DFT results

We ran ωB97X-D3(BJ) on gaseous Mo(NCMe)2⁻ (quartet, anion of: bis(acetonitrile)molybdenum) and found that its ∠N–Mo–N is 149 °.